Computed values

CdZnW2O8 (P2), +2.4% uniaxial strain along [100] by PBEsol => strain energy 2.546 meV per atom, σ (uniaxial, tension positive) 3.109 GPa